{"compound": "LaRu2Sb2", "space_group": "Fmmm", "method": "r2SCAN", "cell volume per atom [Å³ per atom]": 22.0}
{"compound": "cubic MgFeIr₂(110)", "space_group": "Fm-3m, no. 225", "system": "thickness t = 8.5 Å", "method": "LDA", "electron work function [eV]": 4.42}
{"compound": "InSn₅", "system": "(010)-oriented film, t_film ≈ 14 Å, surface ∥ parent {110}_tet", "method": "PBEsol", "a-axis length [Å]": 4.227, "b lattice parameter [Å]": 5.075, "mean nearest-neighbour (NN) spacing [Å]": 3.143, "thickness between the outermost atoms [Å]": 11.95}
{"compound": "ScFe2Al4", "space_group": "I4/mmm", "system": "Ge substituting for Al, 1 in 16", "method": "PBEsol+DMFT", "largest local d moment surviving at long times in the paramagnet [μ_B]": 1.262, "largest instantaneous d-shell magnetic moment [μ_B]": 2.062}